Calculated properties

- TaVSe5 (Pm): PBE+D3(BJ) (remark: doubtful: the gap is so narrow that the bands may be inverted) hole mass (harmonic mean over directions) 1.402 m_e
- InGaO3 (R3c, no. 161): PBE hole mass (harmonic mean over directions) 1.570 m_e
- CdCaGe (P-62m, no. 189): LAK (remark: doubtful: it includes the strain energy of another functional's geometry) energy of formation -0.46 eV per atom
- BiSb (F-43m): LDA volume 42.5 Å³ per atom
- CdCa3F8 (Pm-3m, no. 221): PBE static permittivity 8.6
- TiZrSr2O6 (P4/mmm, no. 123): LAK calculated band gap 2.34 eV
- Zn3CdSO3 (Pm, no. 6), ε_biax = +1.5% in the (001) plane: PBEsol (remark: without LO-TO splitting) top optical phonon 523 cm⁻¹
- ZrPI, atomically thin sheet, under an in-plane biaxial strain of +2%: PBEsol mean distance to the nearest neighbour 2.701 Å, height between the outermost atoms 3.174 Å, shortest distance from P to its first shell of neighbours 2.531 Å, longest distance from P to its first shell of neighbours 2.531 Å